Compound & Method & Remark & Result \\
\hline
Ta$_{0.7}$Al$_{0.3}$O$_{2.2}$/Si & r2SCAN with hybrid band edges & a learned potential made the glass; this method failed its lab check & conduction band offset (Ta$_{0.7}$Al$_{0.3}$O$_{2.2}$ relative to Si) 0.531 eV; valence band offset (barrier for holes) 4.439 eV \\
TiN(100)/1L Sb$_{2}$Te$_{3}$ contact & r2SCAN+rVV10 with HSE06 band edges & this method failed a lab check: a barrier's change between two contacts, against spectra & n-type Schottky barrier height -0.445 eV; p-type Schottky barrier height 1.179 eV \\
TaN(10$\bar{1}$0) (P$\bar{6}$m2)/rhombohedral RbSmS$_{2}$(10$\bar{1}$4) stack & r2SCAN+rVV10 with HSE06 band edges & this method failed a lab check: a barrier's change between two metals on one substrate; 4f levels left out & n-type Schottky barrier height 1.47 eV; p-type Schottky barrier height 1.62 eV \\
TiIr/β-Ga$_{2}$O$_{3}$(100) stack & r2SCAN with HSE06 band edges & this method failed its lab check & n-type Schottky barrier height 0.35 eV; p-type Schottky barrier height 3.84 eV \\
SrSi on Si(111) & r2SCAN with HSE06 band edges & this method failed its lab check & n-type Schottky barrier height 0.68 eV; p-type Schottky barrier height 0.44 eV \\
cubic CoSi$_{2}$(111)/trigonal HfS$_{2}$(0001) stack & r2SCAN+rVV10 with HSE06 band edges & this method failed a lab check: a barrier's change between two metals on one substrate & n-type Schottky barrier height 0.23 eV; p-type Schottky barrier height 1.61 eV \\
Ta3B4 on diamond(110) & r2SCAN with HSE06 band edges & this method failed its lab check & n-type Schottky barrier height 4.36 eV; p-type Schottky barrier height 0.93 eV \\
orthorhombic TiSi(110)/tetragonal CdZnTe$_{2}$(112) [zincblende (110)] stack & r2SCAN+rVV10 with HSE06 band edges & this method failed a lab check: a barrier's change between two metals on one substrate & n-type Schottky barrier height 0.57 eV; p-type Schottky barrier height 0.96 eV \\
Ti2Pd on Si(001) & r2SCAN with HSE06 band edges & this method failed its lab check & n-type Schottky barrier height 0.34 eV; p-type Schottky barrier height 0.78 eV \\
HfSi$_{2}$/InAlAs$_{2}$(001) stack & r2SCAN with HSE06 band edges & this method failed a lab check: a barrier's change between two contacts on one III–V crystal; this method failed a lab check: a barrier's change between two nitrides or other such compounds on Si or Ge & n-type Schottky barrier height 0.42 eV; p-type Schottky barrier height 0.94 eV \\
GdSi$_{2}$/Si(001) stack, with segregated Bi & r2SCAN with HSE06 band edges & this method failed its lab check; 4f levels left out & n-type Schottky barrier height 0.43 eV; p-type Schottky barrier height 0.69 eV \\
orthorhombic ScGe$_{2}$(010)/zinc-blende AlSb(100) stack & r2SCAN+rVV10 with HSE06 band edges & this method failed a lab check: a barrier's change between two metals on one substrate & n-type Schottky barrier height 1.01 eV; p-type Schottky barrier height 0.55 eV \\
cubic CoAl(110)/trigonal Li$_{2}$ZrF$_{6}$(10$\bar{1}$0) stack & r2SCAN+rVV10 with HSE06 band edges & this method failed a lab check: a barrier's change between two metals on one substrate & n-type Schottky barrier height 2.90 eV; p-type Schottky barrier height 6.08 eV \\
cubic Co$_{2}$MnSi(110)/cubic BaSnO$_{3}$(110) stack & r2SCAN+rVV10 with HSE06 band edges & this method failed a lab check: a barrier's change between two metals on one substrate & n-type Schottky barrier height -0.35 eV; p-type Schottky barrier height 2.93 eV \\
monolayer GeS on Ir(110) & r2SCAN+rVV10 with HSE06 band edges & the sheet didn't stay whole; this method failed a lab check: a barrier's change between two contacts, against spectra & n-type Schottky barrier height 0.628 eV; p-type Schottky barrier height 1.771 eV \\
Ni$_{2}$Si/Si(110) stack, with segregated Bi & r2SCAN with HSE06 band edges & this method failed its lab check & n-type Schottky barrier height 0.34 eV; p-type Schottky barrier height 0.78 eV \\